r2SCAN shifted to the HSE06 gap predicts that orthorhombic ordered Ba1.5Sr0.5Sn (Ibam, #72) has a static refractive index n(0) of 3.92, an ε_∞ of 15.4, a n at 589 nm of 3.25, a long-wavelength Δn of 0.220, a refractive-index anisotropy at 589 nm of 0.612 and an E_onset (direct absorption, α = 1/μm) of 0.41 eV.